Simulation summary

BaSrHf2O6 [No. 123], uniaxially strained by +2.4% along [001], zero transverse strain / DFT (PBEsol) / ⟨d_NN⟩ 2.243 angstrom / minimum distance from Hf to its nearest neighbors 2.063 angstrom / longest Hf bond length in the first coordination shell 2.144 angstrom
α-lithium metaaluminate, uniaxially strained by -1.5% along [0001], zero transverse strain / DFT (PBE) / ⟨d_NN⟩ 1.970 angstrom / minimum distance from Al to its nearest neighbors 1.925 angstrom / longest Al bond length in the first coordination shell 1.925 angstrom
InS (indium monosulfide) [No. 140], uniaxially strained by -2.25% along [110], zero transverse strain / DFT-LDA / ⟨d_NN⟩ 2.650 angstrom / minimum distance from S to its nearest neighbors 2.471 angstrom / longest S bond length in the first coordination shell 2.475 angstrom
TiO2 (titania) [No. 154], at the lattice parameters of GeO2 / DFT (PBEsol) / ⟨d_NN⟩ 1.804 angstrom / ⟨d⟩ from the Ti site to its 4 NNs 1.807 angstrom
Be3MnCoZn3 [No. 115], shear strain of +1.5% between the [110] and [001] directions / DFT-LDA / ⟨d_NN⟩ 2.369 angstrom / minimum distance from Be to its nearest neighbors 2.332 angstrom / longest Be bond length in the first coordination shell 2.512 angstrom
Li2Cd2NP [No. 160], shear strain of +4.5% between the [0001] and [11-20] directions / DFT (PBEsol) / ⟨d_NN⟩ 2.305 angstrom / minimum distance from Cd to its nearest neighbors 2.302 angstrom / longest Cd bond length in the first coordination shell 2.844 angstrom
ordered HgS0.5Te0.5 [No. 156], at the lattice parameters of Cd2STe / DFT (PBEsol) / ⟨d_NN⟩ 2.600 angstrom / ⟨d⟩ from the Hg site to its 4 NNs 2.676 angstrom
PtCu [No. 194], at the lattice parameters of CoCu / DFT (PBEsol) / ⟨d_NN⟩ 2.455 angstrom / ⟨d⟩ from the Pt site to its 12 NNs 2.485 angstrom
TaTiC2 [No. 166], uniaxially strained by +2.4% along [1-100], zero transverse strain / DFT (PBE) / ⟨d_NN⟩ 2.210 angstrom / minimum distance from Ti to its nearest neighbors 2.205 angstrom / longest Ti bond length in the first coordination shell 2.236 angstrom
TaPt2S6 [No. 12], at the lattice parameters of TaPt2Se6 / r2SCAN+D3(BJ) / ⟨d_NN⟩ 2.432 angstrom / ⟨d⟩ from the S site to its 3 NNs 2.456 angstrom
IrPt3Si4 [No. 6], biaxially strained by -2.25% in the (001) plane, cell otherwise fixed / DFT (PBE) / ⟨d_NN⟩ 2.406 angstrom / minimum distance from Ir to its nearest neighbors 2.397 angstrom / longest Ir bond length in the first coordination shell 2.926 angstrom
In5Cl9 [No. 167], biaxially strained by +2.4% in the (0001) plane, cell otherwise fixed / DFT (PBEsol) / ⟨d_NN⟩ 2.647 angstrom / minimum distance from Cl to its nearest neighbors 2.431 angstrom / longest Cl bond length in the first coordination shell 2.664 angstrom
wurtzite indium(III) phosphide [No. 186], shear strain of +6.75% between the [11-20] and [1-100] directions / DFT (PBE) / ⟨d_NN⟩ 2.561 angstrom / minimum distance from P to its nearest neighbors 2.561 angstrom / longest P bond length in the first coordination shell 2.600 angstrom
Fe8Co7Ni [No. 123], biaxially strained by +1% in the (001) plane, cell otherwise fixed / DFT (PBE) / ⟨d_NN⟩ 2.478 angstrom / minimum distance from Co to its nearest neighbors 2.465 angstrom / longest Co bond length in the first coordination shell 2.486 angstrom
Mo2Ga5 [P4/mbm], +1.8% shear strain between [100] and [001] / DFT (PBE) / ⟨d_NN⟩ 2.697 angstrom / minimum distance from Mo to its nearest neighbors 2.681 angstrom / longest Mo bond length in the first coordination shell 2.818 angstrom
MoCrSb4 [P2], on the lattice of MoCrBi4 / DFT (PBEsol) / ⟨d_NN⟩ 2.779 angstrom / ⟨d⟩ from the Sb site to its 6 NNs 3.028 angstrom
ZrVN2 [No. 156], at the lattice parameters of NbVN2 / DFT (PBE) / ⟨d_NN⟩ 1.900 angstrom / ⟨d⟩ from the Zr site to its 4 NNs 2.115 angstrom
Mn2AsP2 [P63/mmc], +2.25% biaxial strain in the (11-20) plane, other dimensions held / rev-vdW-DF2 / ⟨d_NN⟩ 2.311 angstrom / minimum distance from As to its nearest neighbors 2.487 angstrom / longest As bond length in the first coordination shell 2.507 angstrom
TaNbO5 [No. 8], shear strain of +4.5% between the [100] and [010] directions / r2SCAN meta-GGA / ⟨d_NN⟩ 1.873 angstrom / minimum distance from Ta to its nearest neighbors 1.845 angstrom / longest Ta bond length in the first coordination shell 2.173 angstrom
KLaRuO4 [I4mm], +4.5% biaxial strain in the (001) plane, other dimensions held / DFT (PBEsol) / ⟨d_NN⟩ 2.131 angstrom / minimum distance from K to its nearest neighbors 2.496 angstrom / longest K bond length in the first coordination shell 2.866 angstrom
Ca2Pb3SnSb2 [P-4m2], +1.5% shear strain between [110] and [001] / DFT (PBE) / ⟨d_NN⟩ 3.403 angstrom / minimum distance from Sn to its nearest neighbors 3.389 angstrom / longest Sn bond length in the first coordination shell 3.507 angstrom
ordered RuGe0.25Si0.75 [No. 146], uniaxially strained by +4.5% along [0001], zero transverse strain / DFT (PBEsol) / ⟨d_NN⟩ 2.406 angstrom / minimum distance from Ge to its nearest neighbors 2.487 angstrom / longest Ge bond length in the first coordination shell 3.002 angstrom
ordered Al0.5Ga1.5O3 [No. 146], biaxially strained by +3% in the (0001) plane, cell otherwise fixed / DFT (PBE) / ⟨d_NN⟩ 1.971 angstrom / minimum distance from O to its nearest neighbors 1.943 angstrom / longest O bond length in the first coordination shell 2.168 angstrom
WTi3S3Se5 [No. 6], at the lattice parameters of WMo3S3Se5 / PBE+D3(BJ) / ⟨d_NN⟩ 2.442 angstrom / ⟨d⟩ from the Ti site to its 6 NNs 2.471 angstrom